First-principles data

Nb2AuAl [P4/mmm]
functional: r²SCAN
imaginary dielectric function ε2 (interband only) at 0.5 eV: 96
imaginary dielectric function ε2 (interband only) at 0.75 eV: 43
imaginary dielectric function ε2 (interband only) at 1 eV: 33
imaginary dielectric function ε2 (interband only) at 1.25 eV: 28
imaginary dielectric function ε2 (interband only) at 1.5 eV: 24
imaginary dielectric function ε2 (interband only) at 2 eV: 18

orthorhombic Ba4Pd3Si [Pmm2]
functional: r²SCAN
imaginary dielectric function ε2 (interband only) at 0.5 eV: 20
imaginary dielectric function ε2 (interband only) at 0.75 eV: 18
imaginary dielectric function ε2 (interband only) at 1 eV: 17
imaginary dielectric function ε2 (interband only) at 1.25 eV: 16
imaginary dielectric function ε2 (interband only) at 1.5 eV: 12
imaginary dielectric function ε2 (interband only) at 2 eV: 13

monoclinic Ba3Au4Bi2 [C2/m]
functional: r2SCAN+rVV10
imaginary dielectric function ε2 (interband only) at 3 eV: 7.3
imaginary dielectric function ε2 (interband only) at 5 eV: 6.7

tetragonal ScAgGe2 [P4/mmm]
functional: r²SCAN
imaginary dielectric function ε2 (interband only) at 0.5 eV: 72
imaginary dielectric function ε2 (interband only) at 0.75 eV: 75
imaginary dielectric function ε2 (interband only) at 1 eV: 40
imaginary dielectric function ε2 (interband only) at 1.25 eV: 30
imaginary dielectric function ε2 (interband only) at 1.5 eV: 24
imaginary dielectric function ε2 (interband only) at 2 eV: 21

LaRhPtGe2 [P4/nmm]
functional: r²SCAN
imaginary dielectric function ε2 (interband only) at 0.5 eV: 34
imaginary dielectric function ε2 (interband only) at 0.75 eV: 47
imaginary dielectric function ε2 (interband only) at 1 eV: 35
imaginary dielectric function ε2 (interband only) at 1.25 eV: 32
imaginary dielectric function ε2 (interband only) at 1.5 eV: 21
imaginary dielectric function ε2 (interband only) at 2 eV: 16

rhombohedral PdPtAgB [R3m]
functional: r²SCAN
imaginary dielectric function ε2 (interband only) at 0.5 eV: 31
imaginary dielectric function ε2 (interband only) at 0.75 eV: 35
imaginary dielectric function ε2 (interband only) at 1 eV: 20
imaginary dielectric function ε2 (interband only) at 1.25 eV: 24
imaginary dielectric function ε2 (interband only) at 1.5 eV: 22
imaginary dielectric function ε2 (interband only) at 2 eV: 17

orthorhombic Y5NbRu6 [Immm]
functional: r²SCAN
imaginary dielectric function ε2 (interband only) at 0.5 eV: 39
imaginary dielectric function ε2 (interband only) at 0.75 eV: 20
imaginary dielectric function ε2 (interband only) at 1 eV: 13
imaginary dielectric function ε2 (interband only) at 1.25 eV: 17
imaginary dielectric function ε2 (interband only) at 1.5 eV: 16
imaginary dielectric function ε2 (interband only) at 2 eV: 17

Mg4In4Sn5 [I4/m]
functional: r²SCAN
imaginary dielectric function ε2 (interband only) at 3 eV: 7.6
imaginary dielectric function ε2 (interband only) at 5 eV: 1.5

BaNi2As4 [Immm]
functional: r²SCAN
imaginary dielectric function ε2 (interband only) at 3 eV: 11
imaginary dielectric function ε2 (interband only) at 5 eV: 8.0

tetragonal Fe4Co [I4/mmm]
functional: r²SCAN
imaginary dielectric function ε2 (interband only) at 0.5 eV: 18
imaginary dielectric function ε2 (interband only) at 0.75 eV: 19
imaginary dielectric function ε2 (interband only) at 1 eV: 24
imaginary dielectric function ε2 (interband only) at 1.25 eV: 22
imaginary dielectric function ε2 (interband only) at 1.5 eV: 20
imaginary dielectric function ε2 (interband only) at 2 eV: 19

hexagonal SrPtP [P-6m2]
functional: r²SCAN
imaginary dielectric function ε2 (interband only) at 0.5 eV: 0.00
imaginary dielectric function ε2 (interband only) at 0.75 eV: 0.04
imaginary dielectric function ε2 (interband only) at 1 eV: 0.20
imaginary dielectric function ε2 (interband only) at 1.25 eV: 16
imaginary dielectric function ε2 (interband only) at 1.5 eV: 28
imaginary dielectric function ε2 (interband only) at 2 eV: 6.1

cubic MgZrNiCu [F-43m]
functional: r²SCAN
imaginary dielectric function ε2 (interband only) at 0.5 eV: 82
imaginary dielectric function ε2 (interband only) at 0.75 eV: 36
imaginary dielectric function ε2 (interband only) at 1 eV: 20
imaginary dielectric function ε2 (interband only) at 1.25 eV: 13
imaginary dielectric function ε2 (interband only) at 1.5 eV: 11
imaginary dielectric function ε2 (interband only) at 2 eV: 16